DFT results

r2SCAN predicts that Ta3B3N (space group Cmcm) has a net magnetic moment μ of 0.00 μ_B/atom.

r2SCAN predicts that a (100)-oriented LaSnF surface (space group P4/nmm) has a workfunction of 3.05 eV.

r2SCAN gives LiZnGaO3 (space group P21) an effective mass of electrons of 0.36 m_0.

r2SCAN gives WGe2 (space group I4/mmm) a net magnetic moment μ of 0.00 μ_B/atom.

r2SCAN+rVV10 predicts that AuAt (space group F-43m) has a crystallographic density D_x of 9.43 g/cm³, an energy relative to the most stable decomposition products of 247 meV per atom and a DOS(E_F) of 0.02 per eV per atom.

Boltzmann equation in r2SCAN predicts that MgTiF6 (space group R-3) (temperature: 300) has a mean phonon thermal conductivity at 300 K calculated with the r2SCAN functional of 4.2 W/mK, a r2SCAN BTE phonon thermal conductivity κ_ph in the direction of poorest heat conduction at 300 K of 3.78 W/mK, a κ_ph anisotropy ratio (max/min, 300 K, r2SCAN-BTE) of 1.30, a mean fractional phonon linewidth at T = 300 K from r²SCAN Boltzmann transport calculations of 3.09 % and a relative coherence contribution to the lattice thermal conductivity at 300 K (BTE, r2SCAN) of 10.76 %.

r2SCAN+rVV10 predicts that Bi4Se5S (space group C2/m) has a cell volume per atom of 29.7 Å^3/atom.

r2SCAN predicts that Li2TaNbRh2In2 (space group R3m) has an E_f of -0.43 eV per atom.

r2SCAN predicts that a (102)-oriented FeNi2 surface (space group I4/mmm) has a workfunction of 4.67 eV.

r2SCAN+rVV10 gives a (001)-oriented NaLiCa4Sb2O2 surface (space group Pmm2) a surface energy of 0.78 J/m².

r2SCAN gives Sc3Cu3Sb4 (space group I-43d) a modulus of rigidity of 47 GPa and a Young's modulus E of 120 GPa.

r2SCAN gives Sc2TcRu (space group Fm-3m) a r2SCAN logarithmically averaged phonon energy ħω_log of 13.6 meV, a clean-limit London penetration depth (r2SCAN) of 35 nm, a superconducting coherence length in the clean limit of 62 nm, a superconducting gap variation over the Fermi surface (r2SCAN) of 34 % and a λ_ep⟨(ħω)²⟩ with the r²SCAN functional of 214 meV².

r2SCAN+rVV10 gives Sb2Se3 (space group C2/m) (without spin polarization) an E_f of -0.27 eV per atom. When Sb2Se3 (Pnma) is measured, the formation enthalpy is -128.7 kJ/mol, or -0.26678 eV/atom (298.15 K).

r2SCAN+rVV10 predicts that TiSn2O4 (space group P42/mbc) has an E_f of -2.26 eV per atom.

r2SCAN predicts that MgSi7C7 (space group P3m1) has an E_f of -0.25 eV per atom.

r2SCAN gives LaNiAsO6 (space group P6322) a modulus of rigidity of 62.7 GPa and a Young's modulus E of 167 GPa.